Q: What does DFT (r2SCAN) give for RbKCuVSe4 in F222?
A: The ρ is 4.00 g/cm³, the energy above the convex hull of competing phases is 2 meV/atom and the E_coh is 3.60 eV/atom.

Q: What does PBE0 give for Al28MgO42 in P3?
A: The magnetic moment is 0.00 Bohr magnetons per atom.